{"compound": "ordered Sr0.5Ca0.5TiN2", "space_group": "P4mm", "method": "MACE-MPA-0+D3(BJ) (machine-learned potential)", "elastic tensor component C11 [GPa]": 111.4, "elastic tensor component C12 [GPa]": 177.3, "elastic tensor component C13 [GPa]": 57.53, "elastic tensor component C33 [GPa]": 199.9, "elastic tensor component C44 [GPa]": 39.40}
{"compound": "MoRh3Al2", "space_group": "P4/mmm", "system": "[001] axis strained uniaxially by -0.75%", "method": "HSE06 hybrid DFT", "cell volume per atom [Å³ per atom]": 13.4}
{"compound": "CsMg4SbAs2", "space_group": "P4/mmm", "system": "+1% biaxial strain parallel to (100)", "method": "DFT (PBEsol)", "hole effective mass (harmonic mean over directions) [mₑ]": 1.429, "total energy per atom referenced to zero strain [meV per atom]": 0.808, "mean in-plane stress (negative in compression) [GPa]": 0.587}
{"compound": "ordered HfIrCoIn0.5Ga0.5", "space_group": "P-4m2", "system": "(001) in-plane biaxial strain of +2%, no out-of-plane cell relaxation", "method": "OFR2", "D(E) averaged from about 0.2 eV below to about 0.2 eV above EF [states/eV per atom]": 0.644}